First-principles data

LDA gives TaMo [Fd-3m] a theoretical band gap of 0.0 eV.

SOGGA gives Bi1 Ca1 Cu1 [No. 216] a transverse speed of sound in a polycrystal of 2.190 km/s and an elastic Debye temperature of 252.4 K.

r2SCAN gives ordered Zn₀.₅Cd₀.₅Se₂ [No. 14] a formation energy of -0.4 eV per atom.

r2SCAN predicts that FeCo3Au3 [Cm] (-1.5% uniaxial strain along [100]) has a theoretical band gap of 0.0 eV.

r2SCAN gives Ag2 Ca1 Se2 [No. 164] a mean electron effective mass of 0.14 electron masses.

PBEsol gives CoNiAg [P3m1] a net magnetic moment of 0.8 μB per atom.

PBEsol predicts that Ag1 Ba1 Pt4 [No. 216] has a formation energy of -0.3 eV per atom.

HSE06 gives Hf2 O6 U1 [No. 12] a largest spin moment on one atom of 1.990 μB.

PBEsol predicts that Cd8 Rh1 U2 [No. 123] has a volume of 22 Å³ per atom.

OFR2 predicts that WRu3CoSi5 [P4mm] has a density of states within about 0.2 eV of the Fermi level of 0.478 states/eV per atom.

HSE06 predicts that Ga2 Nb1 Ta2 [No. 127] has a density of states within about 0.2 eV of the Fermi level of 0.255 states/eV per atom, a shear modulus (Hill average) of 115.3 GPa, a Young's modulus (Hill average) of 289.1 GPa, an elastic constant C11 of 328.5 GPa, an elastic constant C12 of 135.2 GPa and an elastic constant C13 of 135.4 GPa.

PBEsol gives a sheet of Sb2Se3 (remark: doubtful: it relaxed to a cell whose proportions differ from the given one's by over 8%) an electron affinity of 4.4 eV.

evGW0@r2SCAN gives Ca1 O6 Pb1 Sn2 [No. 123] a theoretical smallest direct gap of 3.678 eV.

r2SCAN predicts that S2 Se2 Sn5 Te1 [No. 160] ((101̄0)-plane biaxial strain: -0.8%) (remark: doubtful: the cells may differ in a second way, such as a distortion that only some of them made, so their differences needn't come from the stated change) has a volume of 28 Å³ per atom.

PET-OMat-S (machine-learned potential) gives Co2 Fe3 Ni7 [No. 5] ((001)-plane biaxial strain: +2%) a volume of 11 Å³ per atom.

r2SCAN predicts that Ag5 O4 Sb1 Se1 [No. 129] has a volume of 17 Å³ per atom.

r2SCAN+rVV10 gives Fe1 Ir8 [No. 139] ((001)-plane biaxial strain: +3%) a spin polarisation near the Fermi level of 17.22 % and a largest spin moment on one atom of 3.198 μB.

PBEsol+DMFT gives In1 Pt2 Sb1 Ti2 [No. 122] a largest lasting moment of a d shell in the paramagnet of 0.000 μB and a largest instantaneous moment of a d shell of 1.600 μB.

r2SCAN predicts that Cd3 Ga3 Ge2 Pt1 [No. 189] (remark: doubtful) has a density of states within about 0.2 eV of the Fermi level of 0.380 states/eV per atom.

PBEsol predicts that 211 MAX phase chromium aluminium carbide has a bulk modulus of 203 GPa. Experimentally, it has a bulk modulus of 165 GPa (MAX phase).

r2SCAN+D3(BJ) gives C1 Cl1 N1 [No. 160] a theoretical band gap of 6.2 eV.

r2SCAN gives Sr2FeAsO6 [I4/m] (no spin) a reflectance at 589 nm of 15.73 %, a refractive index at 589 nm of 2.106, an extinction coefficient at 589 nm of 0.591, a refractive index at 193 nm of 1.683 and an extinction coefficient at 193 nm of 0.660.

HSE06 gives Ba1 Ca5 O6 [No. 12] (fixed BaSr₅O₆ cell) a theoretical band gap of 4.6 eV.

WC predicts that B1 Cr1 O4 [No. 82] has a largest spin moment on one atom of 0.945 μB.

optB88-vdW gives In5N2Sb3 [Imm2] (at 3 GPa) a density of states within about 0.2 eV of the Fermi level of 0.258 states/eV per atom.

r2SCAN gives Mn1 Ni2 [No. 11] (+1.5% [100] uniaxial strain) (remark: doubtful: the cells may be in different spin or electronic states, so their differences needn't come from the stated change) a density of states within about 0.4 eV of the Fermi level of 1.024 states/eV per atom, a spin polarisation near the Fermi level of -13.87 % and a largest spin moment on one atom of 3.666 μB.

PBEsol gives Ag2 Ge1 Mg1 Se4 [No. 1] a median energy of the optical transitions of 3.079 eV and an energy relative to the I-4 order of 13.55 meV/atom.

r2SCAN predicts that TiTaCo [Fmmm] (+3% biaxial strain in the (010) plane) has a density of states within about 0.2 eV of the Fermi level of 1.105 states/eV per atom, an energy relative to the unstrained cell of 18.46 meV/atom and a mean in-plane stress, positive in tension of 6.413 GPa.

SevenNet-l3i5 (machine-learned potential) predicts that Co4 Fe3 Ge2 [No. 164] (remark: without LO-TO splitting) has a highest zone-center phonon frequency of 241 cm⁻¹.

HSE06 predicts that Hg3 Mg1 S2 Se2 [No. 160] ((0001)-plane biaxial strain: -2%) has a theoretical smallest direct gap of 0.512 eV.

r2SCAN predicts that Sn2Hg2S3Te [R3m] has a volume of 33 Å³ per atom.

r2SCAN predicts that Al1 Ga7 P4 Sb4 [No. 160] has a density of 4.771 g/cm³, a mean distance to the nearest neighbour of 2.448 Å, a lattice constant a of 4.104 Å, a lattice constant c of 80.62 Å and a mean distance from the Sb site to its 4 nearest neighbours of 2.593 Å.